Calculated properties

Calculations on WMo3S5Se3 [Cm, #8] (+2.4% isotropic strain within the (100) plane) with PBE yield a harmonic mean of the directional hole effective masses of 0.660 m_0.